Computed values

- Hf4PtS8Se2 (space group No. 8): PET-MAD-S 1.6+D3(BJ) (machine-learned potential) bulk modulus 34 GPa
- Ba2HfZrO6 (space group P4/mmm): PW91 bulk modulus 154 GPa
- Cd4Hg4S3Se4Te (space group No. 44): Stillinger-Weber (force field) bulk modulus 55 GPa
- PbSi2Ge3 (space group I-4m2): PET-OMAD-S (machine-learned potential) bulk modulus 63 GPa
- ordered Ge0.5Si0.5O2 (space group No. 14): rigid-ion Morse (force field) bulk modulus 291 GPa
- O8TiV2W (space group No. 6): PET-OMat-S (machine-learned potential) bulk modulus 193 GPa
- HgTe (space group F-43m): PET-MAD-S 1.6 (machine-learned potential) bulk modulus 38 GPa; vs experiment: bulk modulus 47.59 GPa
- ZnSnAs2 (space group P3m1): DFT (LDA) bulk modulus 63 GPa
- WMoN2 (space group Pnnm): DFT (PBE) bulk modulus 367 GPa
- HfZrSiN4 (space group I212121): MACE-MPA-0 (machine-learned potential) bulk modulus 154 GPa
- N5NbTi4 (space group No. 166): SevenNet-0 (machine-learned potential) bulk modulus 277 GPa
- FeCo2Ni3 (space group C2/m): PET-OMat-S (machine-learned potential) bulk modulus 166 GPa
- Pd3PtSb4Sc4 (space group No. 215): MACE-MPA-0 (machine-learned potential) bulk modulus 100 GPa
- As3Ga5InP3 (space group No. 8): GFN1-xTB (tight binding) bulk modulus 65 GPa
- TaNbCTe (space group Imm2): DFT (PBE) bulk modulus 149 GPa
- TaWCN (space group Pmm2): DFT (PBEsol) bulk modulus 384 GPa